Calculated properties

Crystal & Symmetry & Case & Functional & Calculated bandgap [eV] & observed \\
\hline
D022 Ni3W & - & at 5 GPa & HSE06 & 0.00 & - \\
NiCu3 & Pm-3m & on the lattice of PtCu3 & r2SCAN & 0.00 & unstrained Cu0.75Ni0.25 (alloy, Fm-3m): band gap = 0 eV (metallic, no gap) \\
BeMg4S3Te2 & R3m & - & HSE06 & 2.00 & - \\
AlPdLi2 & #216 & on the lattice of Li2PdIn & PBEsol & 0.00 & - \\
Sn2Ge2RuP4 & #1 & - & HSE12s & 1.44 & - \\
V2W & P-3m1 & - & r2SCAN & 0.00 & - \\
PtCs2STe & #44 & - & GW (G0W0@r²SCAN) & 2.31 & - \\
Ge2SeTe & #160 & - & r2SCAN & 0.29 & - \\
AlTlCl2F4 & #12 & on the lattice of TlGaCl2F4 & PBEsol & 1.51 & - \\
AuIrY2C & #123 & - & WC & 0.00 & - \\
CaLaRu4P4 & Cmmm & - & HSE12s & 0.00 & - \\
Al2SrS4 & #97 & - & LDA & 3.62 & - \\
MgCa & #221 & - & HSE12s & 0.00 & - \\
Al2RuW & #40 & - & r²SCAN+D3(BJ)-ATM & 0.00 & - \\
SiO2 & #87 & - & DD-r²SCANH & 10.92 & SiO2 (amorphous, fused silica): band gap = 9.0 eV (298 K) \\
Ca4AuCu & I422 & - & LDA & 0.00 & - \\
Mo2SSe3 & #2 & - & r²SCAN+rVV10 & 0.00 & - \\
Al2In3AsSb4 & #160 & - & PBEsol+D3(BJ) & 0.00 & - \\
InAsO4 & #88 & - & r²SCANh & 3.34 & - \\
MgHg2Zn3Te6 & P3m1 & -2.4% uniaxial strain along [0001] & HSE06 & 1.22 & - \\
wurtzite BeO & - & -1% uniaxial strain along [11-20] & r2SCAN & 8.58 & unstrained BeO (wurtzite, P63mc): band gap = 10.5 eV (approximate value) \\
SnSi3 & #44 & +1.6% uniaxial strain along [001], other dimensions held & M08-HX & 2.52 & - \\
ZnHgMg2Te3Se & #6 & - & r²SCAN+D3(BJ) & 1.24 & - \\
Ga2BP3 & #36 & - & LC-ωPBE & 6.24 & - \\